According to r2SCAN on HSE06 geometries, a nearest-neighbor Zn(Ga)–B(Ga) pair in wurtzite gallium nitride (P63mc, No. 186) (charge 0, spin 1/2, about C1 symmetry, nucleus: Ga with 4 N at 1.92 to 1.94 Å, 1.94 Å from the atom with the most spin) (remark: the isotropic part lacks core polarization; in a test radical the isotropic part was over 25% off the all-electron value) has a ⁶⁹Ga isotropic hyperfine coupling of -99.0 MHz and a ⁶⁹Ga anisotropic hyperfine parameter b (A∥ = a + 2b) of 3.03 MHz.